DFT results

According to HISS, Ge substituting for O in CuO in P42/mmc (12.5% Ge) has a density of states N(E) averaged over approximately EF ± 0.4 eV of 0.332 states/eV per atom.
According to WC, a neutral C interstitial in Sc14HfTi in Amm2 (32-atom cell) has a density of states N(E) averaged over approximately EF ± 0.4 eV of 1.607 states/eV per atom.